Simulation summary

Crystal & System & Method & Remark & Result \\
\hline
am-InGaZnO$_4$ & O atom (bonded to 1 In, 1 Ga and 1 Zn at 1.80 to 2.18 Å), no defects, quench #2 & r2SCAN & such values missed their lab check; a learned potential made the glass & ¹⁷O quadrupole coupling C_Q (eQV_zz/h) 5.60 MHz; EFG asymmetry parameter η 0.47 \\
amorphous In-Ga-Zn oxide (In:Ga:Zn = 5:1:3) & O atom (bonded to 2 In and 2 Zn at 1.98 to 2.38 Å), defect-free, quenched sample 1 & r2SCAN & such values missed their lab check; a learned potential made the glass & ¹⁷O quadrupole coupling C_Q (eQV_zz/h) 5.40 MHz; EFG asymmetry parameter η 0.10 \\
amorphous In-Ga-Zn-O (In:Ga:Zn = 5:1:6) & O atom (bonded to 1 In, 1 Ga and 1 Zn; 3.11 Å from the defect) at an O vacancy (charge +2; the missing O was bonded to 1 In, 1 Ga and 2 Zn; nearest metals Zn at 2.0 Å, Ga at 2.1 Å, In at 2.3 Å, Zn at 2.8 Å and Zn at 3.0 Å) & HSE06 on r2SCAN geometries & such values missed their lab check; a learned potential made the glass & ¹⁷O quadrupole coupling C_Q (eQV_zz/h) 5.44 MHz \\
amorphous In-Ga-Zn-O (In:Ga:Zn = 2:1:1) & O atom (bonded to 2 In and 1 Zn; to 3 In and 1 Zn without the defect; 2.42 Å from the defect) at an O vacancy (charge 0; the missing O was bonded to 4 In; nearest metals In at 1.9 Å, In at 2.2 Å, In at 2.6 Å, In at 2.7 Å and Zn at 3.2 Å) & LAK on r2SCAN geometries & such values missed their lab check; a learned potential made the glass & ¹⁷O quadrupole coupling C_Q (eQV_zz/h) 3.48 MHz \\